| compound | case | theory | remark | result |
|---|---|---|---|---|
| 4H-SiC (P63mc) with Al on 6.25% of the Si sites (3.0×10²¹ cm⁻³) | periodic array of neutral dopants, site beside 4 C (hexagonal), at the undoped r2SCAN lattice, site symmetry 3m, no spin-orbit coupling | LAK on r2SCAN geometries | the same calculation in HSE06 missed its lab check; another form is close in energy, and other methods may prefer it | optical effective mass along c (undoped host with as many holes in rigid bands) 1.07 m_e; optical effective mass perpendicular to c (undoped host with as many holes in rigid bands) 1.15 m_e |
| Ta-doped SnO2 (P42/mnm, 4.17% of Sn sites substituted, 1.1×10²¹ cm⁻³) | neutral dopants in a periodic supercell, undoped r2SCAN lattice parameters, without SOC | HSE06 on r2SCAN geometries | this method missed its lab check | optical effective mass along c (undoped host with as many electrons in rigid bands) 0.338 m_e; optical effective mass perpendicular to c (undoped host with as many electrons in rigid bands) 0.416 m_e |